At the r2SCAN level, the SrRu2O6 (10-11) surface (space group P-31m, trigonal) (2 O termination above Ru) shows a magnetization integrated within the sphere around each topmost Ru atom of 0.34 μ_B.

According to HSE06, Ge on Si's site next to S on O's site in alpha-quartz SiO2 (space group P3221) has an E_bind (positive if bound) for EF = Ev + Eg/2 of 0.66 eV and an E_bind (positive if bound) for neutral defects of 0.66 eV.